Simulation summary

Crystal & Symmetry & Functional & Result \\
\hline
MnZnB & Cmcm & r2SCAN meta-GGA & nearest neighbours (B–B) 1.77 Å; nearest neighbours (Mn–B) 2.21 Å; nearest neighbours (Zn–B) 2.29 Å \\
Pt6ZnSn & P4/mmm & r2SCAN meta-GGA & nearest neighbours (Pt–Pt) 2.75 Å; nearest neighbours (Pt–Zn) 2.75 Å; nearest neighbours (Pt–Sn) 2.80 Å \\
TlCuTiTe3 & P21/m & r2SCAN+rVV10 & nearest neighbours (Cu–Te) 2.58 Å; nearest neighbours (Ti–Te) 2.68 Å; nearest neighbours (Tl–Te) 3.32 Å \\
La2ScPd4Al3 & P-4m2 & r2SCAN meta-GGA & nearest neighbours (Pd–Al) 2.52 Å; nearest neighbours (Sc–Pd) 2.68 Å; nearest neighbours (La–Pd) 3.34 Å \\
SiTe & P-3m1 & r2SCAN+rVV10 & nearest neighbours (Si–Te) 2.67 Å \\
Cu3NbTe3Se & R3m & r2SCAN+rVV10 & nearest neighbours (Cu–Se) 2.45 Å; nearest neighbours (Nb–Se) 2.45 Å; nearest neighbours (Cu–Te) 2.58 Å \\
Sr2NiP & R3m & r2SCAN+rVV10 & nearest neighbours (Ni–P) 2.32 Å; nearest neighbours (Sr–Ni) 3.08 Å; nearest neighbours (Sr–P) 3.08 Å \\
PdPt4Zn5 & P4/mmm & r2SCAN meta-GGA & nearest neighbours (Pd–Zn) 2.64 Å; nearest neighbours (Pt–Zn) 2.65 Å \\
Bi2CdS4 & C2/m & r2SCAN+rVV10 & nearest neighbours (Cd–S) 2.56 Å; nearest neighbours (Bi–S) 2.63 Å \\
Y2Pd2Pb & P4/mbm & r2SCAN meta-GGA & nearest neighbours (Pd–Pd) 2.76 Å; nearest neighbours (Y–Pd) 2.88 Å; nearest neighbours (Pd–Pb) 3.09 Å \\
Ti4V2Zn3C3 & C2/c & r2SCAN meta-GGA & nearest neighbours (V–C) 1.99 Å; nearest neighbours (Ti–C) 2.10 Å; nearest neighbours (Zn–Zn) 2.61 Å \\
MgHfCo4 & F-43m & r2SCAN meta-GGA & nearest neighbours (Co–Co) 2.41 Å; nearest neighbours (Hf–Co) 2.83 Å; nearest neighbours (Mg–Co) 2.84 Å \\
MgTi2Ni2 & P4/mbm & r2SCAN meta-GGA & nearest neighbours (Ti–Ni) 2.53 Å; nearest neighbours (Mg–Ni) 2.77 Å \\
La4Mg5 & I4/mmm & r2SCAN meta-GGA & nearest neighbours (Mg–Mg) 3.15 Å; nearest neighbours (La–Mg) 3.31 Å \\
Ca2AuAs & Amm2 & r2SCAN+rVV10 & nearest neighbours (Au–As) 2.87 Å; nearest neighbours (Ca–As) 3.04 Å; nearest neighbours (Ca–Au) 3.04 Å \\
KTlHg2Cl6 & C2/c & r2SCAN+rVV10 & nearest neighbours (Hg–Cl) 2.38 Å; nearest neighbours (K–Cl) 3.10 Å; nearest neighbours (Tl–Cl) 3.10 Å \\
C9H10Br2O & P-1 & r2SCAN+rVV10 & nearest neighbours (C–H) 1.08 Å; nearest neighbours (C–O) 1.35 Å; nearest neighbours (C–C) 1.39 Å; nearest neighbours (C–Br) 1.95 Å \\
LaPd2Bi & Pmmn & r2SCAN meta-GGA & nearest neighbours (La–Pd) 2.87 Å; nearest neighbours (Pd–Bi) 2.89 Å \\
V2MoRu3 & P4/mmm & r2SCAN meta-GGA & nearest neighbours (V–Ru) 2.50 Å; nearest neighbours (Mo–Ru) 2.81 Å \\
FeCu6Zn12 & R-3 & r2SCAN meta-GGA & nearest neighbours (Fe–Cu) 2.50 Å; nearest neighbours (Cu–Zn) 2.51 Å; nearest neighbours (Zn–Zn) 2.54 Å \\
La8FeAg2 & C2/m & r2SCAN meta-GGA & nearest neighbours (La–Ag) 3.05 Å; nearest neighbours (La–Fe) 3.13 Å \\
RbInAl2Cl8 & R-3 & r2SCAN+rVV10 & nearest neighbours (Al–Cl) 2.14 Å; nearest neighbours (In–Cl) 3.23 Å; nearest neighbours (Rb–Cl) 3.41 Å \\
SrGa3Ge & I4mm & r2SCAN meta-GGA & nearest neighbours (Ga–Ge) 2.53 Å; nearest neighbours (Ga–Ga) 2.61 Å; nearest neighbours (Sr–Ga) 3.41 Å \\
ScGeTe & P4/nmm & r2SCAN meta-GGA & nearest neighbours (Ge–Ge) 2.73 Å; nearest neighbours (Sc–Te) 2.92 Å \\